We ran HSE06 on LiBaAs in P-6m2 and found that its theoretical least direct gap is 1.22 eV.